Computed values

## Si3Ge2Sn [Imm2], -2.4% uniaxial strain along [100], other dimensions held
DFT-PBEsol results
energy relative to the unstrained structure: 6.466 meV per atom
applied uniaxial stress (σ > 0 for tension): -3.718 GPa

## ordered Hf0.5Ti0.5O2 [P21], biaxially strained by +1.6% in the (001) plane
DFT-PBEsol results
energy relative to the unstrained structure: 6.406 meV per atom
mean in-plane normal stress in the tension-positive convention: 6.238 GPa

## Zn2HfSnO6 [P21/c], biaxially strained by -3% in the (010) plane
MACE-MPA-0 (machine-learned potential) results
energy relative to the unstrained structure: 21.06 meV per atom
mean in-plane normal stress in the tension-positive convention: -10.03 GPa

## Sb4S3Se3, sheet, -1% biaxial strain in its plane
DFT-PBE results
energy relative to the unstrained structure: 1.292 meV per atom
avg. in-plane σ_2D (tension > 0): -0.438 N/m

## ordered W0.375Mo0.625 [C2], (001)-plane biaxial strain: +2.4%, cell clamped out of plane
DFT-PBEsol results
remark: doubtful
energy relative to the unstrained structure: 33.87 meV per atom

## ordered Mg0.5Zn0.5O [P-4m2], biaxially strained by +1% in the (001) plane
rigid-ion Morse (force field) results
energy relative to the unstrained structure: 0.470 meV per atom
mean in-plane normal stress in the tension-positive convention: 0.613 GPa

## hexagonal CdTe, -1.5% axial strain in the [0001] direction
bond-order (force field) results
energy relative to the unstrained structure: 1.233 meV per atom
applied uniaxial stress (σ > 0 for tension): -0.746 GPa

## PrAu2Al2 [P4/nmm], biaxially strained by +0.75% in the (110) plane
SevenNet-l3i5 (machine-learned potential) results
energy relative to the unstrained structure: 0.672 meV per atom
mean in-plane normal stress in the tension-positive convention: 0.692 GPa

## Ga4Al3As7 [Cm], biaxially strained by +1.2% in the (100) plane
MACE-MPA-0 (machine-learned potential) results
energy relative to the unstrained structure: 3.029 meV per atom
mean in-plane normal stress in the tension-positive convention: 1.685 GPa

## Zr3Ga2 [P4/mbm], biaxially strained by -0.75% in the (001) plane
DFT-PBEsol results
remark: doubtful
energy relative to the unstrained structure: 1.250 meV per atom

## HfMoO5 [Pm], +3% uniaxial strain along [100]
PET-OMAD-S+D3(BJ) (machine-learned potential) results
energy relative to the unstrained structure: 4.914 meV per atom
applied uniaxial stress (σ > 0 for tension): 3.827 GPa

## ordered Hf0.25Ti0.75O2 [Cm], (001)-plane biaxial strain: +3.6%, cell clamped out of plane
DFT-PBEsol results
remark: doubtful
energy relative to the unstrained structure: 37.01 meV per atom

## β-Si3N4, (0001)-plane biaxial strain: -2.4%, cell clamped out of plane
MACE-MPA-0 (machine-learned potential) results
energy relative to the unstrained structure: 23.53 meV per atom
mean in-plane normal stress in the tension-positive convention: -15.51 GPa

## rock-salt TaC [Fm-3m], -2.4% biaxial strain in the (001) plane
DFT-PBE results
remark: doubtful
energy relative to the unstrained structure: 33.84 meV per atom

## Hf4C3N [R-3m], biaxially strained by +2.4% in the (11-20) plane
DFT-PBEsol results
remark: doubtful
energy relative to the unstrained structure: 23.89 meV per atom

## MnFePtNi9 [P4mm], [001]–[110] shear strain: +3%
SevenNet-0 (machine-learned potential) results
energy relative to the unstrained structure: 2.829 meV per atom
shear stress τ: 2.638 GPa